Simulation summary

1. (2×1)-reconstructed Si(100) surface with each dimer bearing one H and one OH, the latter always on the same side of the row, and then 3.4 × 10¹⁴ cm⁻² of Cl put in place of OH, recoil ejection of Cl from the surface, Cl recoil perpendicular to and away from the surface, outermost site, 1 Cl–Si surface bond, cell area 1.18 nm², 0 K: RPBE on r2SCAN geometries (remark: the same calculation in r2SCAN missed its lab check on differences between elements' cohesive energies) frozen-atom removal energy (to take neutral Cl far away with every atom frozen) 3.87 eV
2. rearranged amorphous Si₃N₄ with F and NH, recoil ejection of NH from the surface, COM kick to NH along the outward normal, 2 N-Si bonds to slab, group's N at depth 0.68 Å from topmost atom, A_cell = 1.16 nm², T = 0 K: PBEsol on r2SCAN geometries (remark: not checked against measurements; a learned potential made the glass) frozen-atom removal energy (to take neutral NH far away with every atom frozen) 7.20 eV
3. bare Cu(110), recoil ejection of Cu from the surface, kick along the outward normal to the Cu atom, which has 11 Cu-Cu bonds to the surface and lies 1.14 Å below the highest atom, 0.72 nm² cell at 0 K: RPBE on r2SCAN geometries (remark: the same calculation in r2SCAN missed its lab check on differences between elements' cohesive energies) frozen-atom removal energy (to take neutral Cu far away with every atom frozen) 3.67 eV
4. fluorinated α-Al2O3(1-102), with 8.2 terminal F and 8.2 bridging F per nm², recoil ejection of AlF from the surface, kick along the outward normal to the group AlF as a whole with ligands that it shared with its neighbours, which has 5 Al-O and 2 F-Al bonds to the surface and whose Al lies 3.19 Å below the highest atom, 1.22 nm² cell at 0 K: r2SCAN+rVV10 on r2SCAN geometries (remark: not checked against measurements) frozen-atom removal energy (to take neutral AlF far away with every atom frozen) 15.21 eV
5. initially bare TiN(100), then modified (N replaced by 2 O: 8.4 per nm²), recoil ejection of O from the surface, topmost O, bonded to 2 Ti atoms of the slab, initial velocity along the outward normal, 0.71 nm² supercell, T = 0 K: PBEsol on r2SCAN geometries (remark: not checked against measurements) frozen-atom removal energy (to take neutral O far away with every atom frozen) 9.69 eV